First-principles data

Zr2Ni/β-Ga2O3(-201) Schottky junction by DFT (r2SCAN) → interfacial energy -5.55 J/m²
orthorhombic TiSi(001) grown on rhombohedral Bi2GeTe4(0001) by r2SCAN+rVV10 (remark: this method failed a lab check: work of separation) → work of separation (WoS) 0.81 J/m²
tetragonal Sr2ZnN2(001) deposited on orthorhombic GeSe(100) by r2SCAN+rVV10 with HSE06 band edges → valence band offset (Sr2ZnN2 relative to GeSe) 0.62 eV, conduction band offset (Sr2ZnN2 relative to GeSe) 0.91 eV
tetragonal HfO2(001) deposited on tetragonal BaS3(001) by r2SCAN+rVV10 with HSE06 band edges → valence band offset (HfO2 relative to BaS3) -2.05 eV, conduction band offset (HfO2 relative to BaS3) 1.81 eV
tellurium impurity on the Si site at the C49 TiSi2(010)/Si(001) interface, 1.69×10¹⁴ per cm² by DFT (r2SCAN) (remark: the contact is strongly strained; a lone dopant may differ; an idealized interface; this method failed its lab check) → interfacial segregation energy (Si bulk reference) -2.59 eV
YScO3/KNb0.25Ta0.75O3 heterostructure grown on SrTiO3(001) by a dielectric-dependent hybrid + SOC → valence band offset (YScO3 relative to KNb0.25Ta0.75O3) 0.015 eV, calculated energy gap of YScO3 6.835 eV, calculated energy gap of KNb0.25Ta0.75O3 3.551 eV
trigonal Mg3Nb6O11(0001) grown on cubic RbMnF3(111) by r2SCAN+rVV10 → work of separation (WoS) 1.38 J/m², shortest interfacial contact distance 1.94 angstrom, interface dipole Δ 1.60 eV
Bi/α-Ga2O3(0001) Schottky junction by DFT (r2SCAN) → interfacial energy 0.14 J/m²
Si0.4375Ge0.53125Sn0.03125/Ge heterostructure grown on Si0.25Ge0.75(001) by HSE06 + SOC → conduction band offset (Ge relative to Si0.4375Ge0.53125Sn0.03125) 0.172 eV, valence band offset (Si0.4375Ge0.53125Sn0.03125 relative to Ge) -0.355 eV, calculated energy gap of Si0.4375Ge0.53125Sn0.03125 0.886 eV, calculated energy gap of Ge 0.704 eV
Pt in place of Ti at the interface of Ti5Si3(10-11) on Si(001), 1.69×10¹⁴ per cm² by hybrid DFT (HSE06) (remark: another sort of site lies lower; a nearly equal site gives another shift; an idealized interface; the same calculation in r2SCAN failed its lab check) → n-type SBH 0.56 eV, barrier height for hole injection from the contact 0.59 eV
β-Ga0.75Al1.25O3/β-Ga0.5Al1.5O3 heterostructure grown on β-Ga0.75Al1.25O3(010) by a dielectric-dependent hybrid + SOC → conduction band offset (β-Ga0.5Al1.5O3 relative to β-Ga0.75Al1.25O3) 0.188 eV, calculated energy gap of β-Ga0.75Al1.25O3 6.737 eV, calculated energy gap of β-Ga0.5Al1.5O3 7.003 eV
WSi2/3C-SiC(110) Schottky junction by DFT (r2SCAN) → interfacial energy 2.70 J/m²
B2 TiRe(110) grown on trigonal SrMg2N2(0001) by r2SCAN+rVV10 → shortest interfacial contact distance 1.86 angstrom, interface dipole Δ 2.78 eV
GaAs0.1875Sb0.8125/In0.25Al0.1875Ga0.5625As0.25P0.5Sb0.25 on InP(001) by HSE06 + SOC → conduction band offset (In0.25Al0.1875Ga0.5625As0.25P0.5Sb0.25 relative to GaAs0.1875Sb0.8125) -0.054 eV, valence band offset (GaAs0.1875Sb0.8125 relative to In0.25Al0.1875Ga0.5625As0.25P0.5Sb0.25) 0.575 eV, calculated energy gap of GaAs0.1875Sb0.8125 0.630 eV, calculated energy gap of In0.25Al0.1875Ga0.5625As0.25P0.5Sb0.25 1.150 eV
MgAu/Ge(001) Schottky junction by DFT (r2SCAN) → interfacial energy 0.82 J/m²
Ga(010) on ZrC(001) (rock salt structure) by r2SCAN+rVV10 → interfacial cleavage energy 2.16 J/m², adhesion energy Wad (capped at twice the metal's surface energy) 2.16 J/m², metal–substrate distance 2.07 angstrom
Ni(111) on an Al-terminated Nb2AlC(0001) (211 MAX structure) substrate by r2SCAN+rVV10 → metal–substrate distance 2.02 angstrom
YPt2/ZnO(000-1) Schottky junction by r2SCAN with HSE06 band edges (remark: this method failed its lab check) → electron barrier height -0.09 eV, hole barrier height 2.59 eV
tetragonal La2O2Te(101) deposited on orthorhombic SrH2(100) by r2SCAN+rVV10 with HSE06 band edges → valence band offset (La2O2Te relative to SrH2) 1.02 eV, conduction band offset (La2O2Te relative to SrH2) -0.58 eV
Pt(001) on a Zr-terminated CaZrO3(010) (orthorhombic perovskite structure) substrate by r2SCAN+rVV10 → metal–substrate distance 2.07 angstrom
Au(001) on a ZrO2(101) (tetragonal zirconia structure) substrate by r2SCAN+rVV10 with HSE06 band edges → electron barrier height 1.98 eV [experiment: Au on ZrO2: Schottky barrier for electrons 3.5 eV (ALD film on (100) Si, internal photoemission)]
In0.6875Al0.1875Ga0.125As/Hg0.4375Cd0.0625Mg0.5S0.8125Se0.125Te0.0625 heterostructure grown on InP(110) by HSE06 + SOC (remark: this method failed a lab check: barrier for electrons) → conduction band offset (Hg0.4375Cd0.0625Mg0.5S0.8125Se0.125Te0.0625 relative to In0.6875Al0.1875Ga0.125As) -0.141 eV
NbCrN/Si(001) Schottky junction by DFT (r2SCAN) → interfacial energy 0.84 J/m²
LaSi on Si(110), with segregated Zr by DFT (r2SCAN) → interfacial energy 0.20 J/m²
cubic SrF2(111) grown on single-layer HfS2 by r2SCAN+rVV10 (remark: an idealized interface; this method failed its lab check) → clamped-ion inverse interface capacitance 9.7 m²/F, clamped-ion equivalent oxide thickness change ΔEOT 3.3 angstrom
V in contact with amorphous Al2O3 by r2SCAN with HSE06 band edges (remark: a learned potential made the glass; doubtful) → hole barrier height 4.568 eV
TaRh3/4H-SiC(000-1) Schottky junction by r2SCAN with HSE06 band edges (remark: this method failed its lab check) → electron barrier height 0.90 eV, hole barrier height 2.24 eV
NiSi2 on Si(110), with segregated Cl by r2SCAN with HSE06 band edges (remark: this method failed its lab check) → electron barrier height 0.27 eV, hole barrier height 0.85 eV
CsCl-type TmTl(110) on cubic RbCaF3(110) by r2SCAN+rVV10 with HSE06 band edges (remark: this method failed a lab check: a barrier's change between two metals on one substrate; 4f levels left out) → electron barrier height 1.25 eV, hole barrier height 7.47 eV
gallium replacing germanium or silicon at the interface of Ti5Si3(0001) on Si0.5Ge0.5(111), 0.63×10¹⁴ per cm² by DFT (r2SCAN) (remark: another sort of site lies lower; an idealized interface; this method failed its lab check) → electron barrier change due to interface doping, ΦBn(doped) − ΦBn(clean) 0.02 eV
H_i at the C54-TiSi2(010)/Si(001) interface, 1.35×10¹⁴ per cm² by hybrid DFT (HSE06) (remark: an idealized interface; the same calculation in r2SCAN failed its lab check) → n-type SBH 0.34 eV, barrier height for hole injection from the contact 0.81 eV
Zn0.875Cd0.125O/ZnO heterostructure grown on GaN(0001) by HSE06 + SOC (remark: this method failed a lab check: barrier for holes) → valence band offset (Zn0.875Cd0.125O relative to ZnO) 0.050 eV